{"compound": "palladium platinum silicide PdPtSi2", "space_group": "Pmn21, orthorhombic", "system": "(2,2) superlattice", "method": "PBEsol", "mean distance from Pd to its 10 nearest neighbours [Å]": 2.651}
{"compound": "nickel palladium germanide NiPdGe2", "space_group": "Pmn21, orthorhombic", "system": "(2,2) superlattice", "method": "PBE", "mean distance from Pd to its 10 nearest neighbours [Å]": 2.736}
{"compound": "PdPtGe2", "space_group": "P21/c", "system": "2 + 2 superlattice", "method": "PBE", "mean distance from Pd to its 10 nearest neighbours [Å]": 2.767, "mean distance from Pt to its 10 nearest neighbours [Å]": 2.770}